Calculated properties

HSE06 on r²SCAN geometries gives an O atom (bonded to 2 In and 2 Zn; 3.07 Å from the defect) at interstitial H (charge +1; as a hydroxyl; nearest metals Ga at 2.2 Å, Zn at 2.4 Å, Zn at 2.6 Å, Ga at 2.9 Å and In at 2.9 Å) in amorphous indium gallium zinc oxide with an atomic ratio of In:Ga:Zn = 2:1:3 (remark: such values missed their lab check; a learned potential made the glass; the sign means little, as η is near 1) an oxygen-17 quadrupolar coupling C_Q of -2.54 MHz.

HSE06 hybrid DFT predicts that an aluminum dangling bond with three N neighbours plus an added O atom, near the interface of Si3N4 grown on the polar faces of Al0.25Ga0.75N (within Al0.25Ga0.75N at 0.7 Å from interface 1, formed by Si3N4 and the metal-polar (0001) surface of Al0.25Ga0.75N) (remark: one site in one model; the site was built around H, so may be tight; a lower structure may be missing; the passivant also bonds to other atoms; the defect moves or rebonds away from this site; not checked against measurements) has a binding energy of O relative to a free O atom (positive if bound), charge state -1 before and after binding of 10.80 eV, a binding energy relative to an isolated O atom (positive if bound) with the Fermi level at the valence band maximum of Al0.25Ga0.75N of 3.59 eV, an O removal energy referenced to the free atom at E_F = (E_c + E_v)/2 of Al0.25Ga0.75N (positive if bound) of 7.32 eV and an energy released on binding a free O atom with the Fermi level at the bottom of the Al0.25Ga0.75N conduction band of 10.51 eV.

ωB97M-V//ωB97X-D3(BJ) (ωB97X-V for some structures) gives the gas-phase reaction Mo(MeCp)(CO)2(NO) + Si(NH2)4 → Mo(NHSi(NH2)3)(CO)2(NO) + MeCpH (second reactant: a molecular model of an amino group; surface modeled: silicon nitride; MeCpH: 1-methylcyclopentadiene) (remark: not checked against measurements; the saddle lies below the separated products; another of the model's groups binds in the highest saddle, which may lie too low) a ΔH‡ (298 K, singlet path, vs. separated reactants) of 105.5 kJ mol⁻¹.

r2SCAN meta-GGA predicts that a Ga atom (bonded to 4 O; 3.96 Å from the defect) at an O vacancy with one H 2.4 Å away (charge -1; as H on metal; the missing O was bonded to 4 Ga; the metals nearest to the vacant site are Ga at 1.2 Å, Ga at 1.5 Å, Ga at 3.2 Å, Ga at 3.4 Å and Ga at 3.4 Å) in amorphous Ga2O3 (remark: not checked against measurements; a learned potential made the glass; metals trap two of the electrons; without the cell's charged background, about 0.2 eV higher per unit of positive charge; with the core hole its sign may differ) has a Ga 1s XPS binding energy shift (initial-state approximation) referenced to the mean of all Ga sites in the defect-free film of 0.10 eV and a Ga 1s BE shift (initial state only, same atom, defective minus pristine) of -0.07 eV.

harmonic transition-state theory on r²SCAN+rVV10//rev-vdW-DF2 gives the reaction CH3CCH* → CH2CCH* + H* on Al/Ru-terminated RuAl(110) (remark: the same calculation in rev-vdW-DF2 missed its lab check on barriers; the slab's lower magnetic state isn't used) a log10 of the forward rate coefficient in s⁻¹ at 200 °C of 5.2, a log10 of the forward rate coefficient in s⁻¹ at 300 °C of 6.6, a log10 of the forward rate coefficient in s⁻¹ at 400 °C of 7.6, a 300 °C reverse rate constant per site at unit coverages, log10(k/s⁻¹) of 7.8 and a log10 of the reactive sticking probability at 300 °C of 0.0.

transition-state theory on HSE06-D3(BJ) on r²SCAN+rVV10 geometries predicts that one Br atom on free-standing graphene with a divacancy whose 4 rim atoms are replaced by N (remark: not checked against measurements; the atom probably desorbs more easily than it passes; rough, by a factor of ten or more; no tunnelling) has a decimal logarithm of the 25 °C crossing rate in s⁻¹ over the through-sheet barrier from the as-landed state of -50.3 and a decimal logarithm of the 400 °C crossing rate in s⁻¹ over the through-sheet barrier from the as-landed state of -16.1.

r2SCAN meta-GGA predicts that a Ga atom (bonded to 5 O at 1.84 to 2.08 Å) in amorphous indium gallium zinc oxide with an atomic ratio of In:Ga:Zn = 5:1:6 (defect-free, melt-quenched sample 5) (remark: such values missed their lab check; a learned potential made the glass) has a gallium-71 quadrupolar coupling C_Q of 12.4 MHz and an asymmetry η_Q of the quadrupole coupling tensor of 0.56.

PBEsol on r²SCAN+rVV10 geometries gives a free-standing (011) film of 8 cation layers cut from polar orthorhombic (Pca21) HfO2 (polar axis c, at +1.5% biaxial strain, with 1 × (OH⁻ added on the positive face and H⁺ added on the negative face) per 38 Å² cell) (remark: not checked against measurements; the bare film is only metastable) a ΔE_rxn per pair of charges added to the faces (clean-slab reference, H2O consumed, exothermic if negative) of -2.541 eV.

RPBE//rev-vdW-DF2 gives the reaction NH3* → NH2* + H* on Rh(111) precovered with 3.0 PF3 per nm² (1.01 nm² cell) a transition-state energy relative to the adsorbed reactant of 1.55 eV, a reverse activation barrier from the separately adsorbed products of 1.15 eV and a TS energy shift, covered minus clean surface, gas-referenced of -0.05 eV.

transition-state theory on r²SCAN+rVV10 predicts that the reaction O-H* + InMe3 → O-InMe2* + CH4 (first ligand exchange) on (0001) surface of α-Al2O3, hydroxylated with 5.1 terminal and 5.1 bridging OH per nm² (in-plane supercell area of 1.37 nm²) (remark: this method missed its lab check on barriers) has a log10 of the rate constant (s⁻¹) for reaction from the adsorbed state at 400 °C of 9.3.

r²SCAN ΔSCF on r²SCAN+rVV10 geometries gives an N atom (bonded to 2 C and Si, and to Cu of the surface) of intact adsorbed SiMe3(NMe2) on adsorbate-free Cu (100) facet (adsorbed at an areal density of 0.99/nm²) (remark: not checked against measurements) an initial-state N 1s CLS (ref.: N bonded to 2 C and Si in gas-phase DMATMS, work function Φ of the adsorbate-free surface added) of 2.40 eV.

HSE06 hybrid DFT gives Zn at the Sn position adjacent to an O vacancy (Zn_Sn–V_O) in rutile tin dioxide (most stable configuration of each charge state) (remark: not checked against measurements) a (0/+) thermodynamic transition level above the valence band edge of 0.69 eV, a linear pressure coefficient of ε(+1/0) − E_VBM of -7 meV/GPa and a d(E_C − E_T)/dp, +1/0 level of 62 meV/GPa.

r²SCAN ΔSCF predicts that an In atom (neighbours O at 2.06, 2.09, 2.11, 2.20, 2.35 and 2.35 Å; nearest metal In at 2.99 Å; 2.77 Å from the defect) at interstitial H (charge +1; as a hydroxyl; nearest metals Zn at 2.4 Å, In at 2.8 Å, In at 2.8 Å, In at 2.9 Å and In at 3.2 Å) in amorphous In-Zn oxide (In:Zn = 2:1) (remark: not checked against measurements; a learned potential made the glass; without the cell's charged background, about 0.2 eV higher per unit of positive charge) has an In 3d chemical shift in binding energy, referenced to the average of all In sites in the defect-free film of 0.13 eV.

rev-vdW-DF2 predicts that Al(C2H5)3* → Al(C2H5)2* + C2H5* on C2H5-precovered (4.4 nm⁻²) Al/Co-terminated CoAl(110) (in-plane cell area 0.91 nm²) (remark: this method missed its lab check on clean surfaces' barriers; an adsorbed state may be short-lived; it may split as it lands; the layer rearranges into a higher form than its reference, and a lower one may exist; getting through the layer probably has a higher barrier) has a transition-state energy relative to the adsorbed reactant of 0.58 eV.

DFT (PBEsol) gives randomly placed F atoms on Mo sites in molybdenum in Im-3m (12.0 defects per 100 lattice sites) (remark: the lattice partly rebuilt itself on relaxing) a g(E_F), electronic density of states per atom at the Fermi level of 0.65 states/(eV atom).

PBEsol on HSE06 geometries gives Cl at the O position adjacent to Sc at the Zr position (Cl_O–Sc_Zr) in baddeleyite (zirconium dioxide) (charge +1, spin 1/2, on the O site with 3 Zr at a mean 2.09 Å, about C1 symmetry, nucleus: Sc with 6 O at 2.01 to 2.30 Å and 1 Cl at 2.41 Å, part of the defect, 2.3 Å from the atom with the most spin) (remark: transition-metal guests' couplings missed their lab check; this charge is never the stable one) a ⁴⁵Sc isotropic hfc constant of -6.07 MHz and an anisotropic hyperfine constant b of ⁴⁵Sc (A∥ = a + 2b) of 0.64 MHz.